First-principles data

With r2SCAN+rVV10, we obtain for C12H8CoCuN8O4 (C2/c) a nearest-neighbour bond length d(Co–N) of 2.08 Å. With r2SCAN+rVV10, we obtain for C₇H₉LiO₉S (P1̄) a 3p-projected electron count per S site in the occupied bands of 1.4 and a band center ε_3p − E_VBM of occupied S states of -7.49 eV. With DFT (r2SCAN), we obtain for RhPt₆Cu₂ (P4₂/mnm) a density of states at the Fermi energy of 1.05 per eV per atom. With DFT (r2SCAN), we obtain for WPt₁₂Ga₃ (P4/mmm) a 4p-projected electron count per Ga site in the occupied bands of 2.1 and an occupied Ga 4p band center relative to the Fermi level of -5.02 eV. Calculations on AgCrS2 (R3m) with GW (G₀W₀@r2SCAN) yield a calculated minimum direct band gap of 2.29 eV, a calculated E_g (with SOC) of 2.18 eV, a quasiparticle renormalization factor Z at the VBM of 0.72 and a quasiparticle weight at the conduction band minimum of 0.71. Calculations on Mn2OF3 (Cmcm) with r2SCAN+U yield an O local moment of -0.05 μB. With DFT (r2SCAN), we obtain for Zr₄Ni₃Pt (Pmm2) a density of states at the Fermi energy of 0.48 per eV per atom. With DFT (r2SCAN), we obtain for Fe2RhPt (P4/mmm) a formation enthalpy of -0.28 eV atom⁻¹.